r2SCAN+SOC gives AlAu2BaGa (space group #129) (remark: doubtful: it includes the strain energy of another functional's geometry) an energy of formation of -0.66 eV per atom. PET-MAD-S 1.6 (machine-learned potential) predicts that H4KMgRb (space group #107) has an energy of formation of -0.32 eV per atom. r²SCAN predicts that Al6CuNiTi4 (space group #164) (remark: doubtful) has an energy of formation of -0.50 eV per atom. BEEF-vdW gives Bi3InTe4 (space group #139) (remark: doubtful: it includes the strain energy of another functional's geometry) an energy of formation of -0.14 eV per atom. GGA-PBEsol gives Ba2Ir2OS3 (space group #6) an energy of formation of -1.19 eV per atom. MACE-MPA-0 (machine-learned potential) gives AgBa2 (space group #139) an energy of formation of -0.17 eV per atom. r²SCAN predicts that CrMnIrSi (space group F-43m) (remark: doubtful: it includes the strain energy of another functional's geometry) has an energy of formation of -0.46 eV per atom. r2SCAN+D3(BJ)-ATM+SOC predicts that a 2D form of AtPoRh (space group #12) (1 monolayer) (remark: doubtful: it includes the strain energy of another functional's geometry) has an energy of formation of -0.03 eV per atom. MACE-MPA-0 (machine-learned potential) gives CoPdCuSn (space group P3m1) an energy of formation of 0.19 eV per atom. r²SCAN gives Se2Zr3 (space group #139) an energy of formation of -1.22 eV per atom. r²SCAN gives CdMgTe3Zn (space group #44) an energy of formation of -0.72 eV per atom. r2SCAN+rVV10 predicts that Bi2SbScTe6 (space group #6) (remark: doubtful: it includes the strain energy of another functional's geometry) has an energy of formation of -0.52 eV per atom.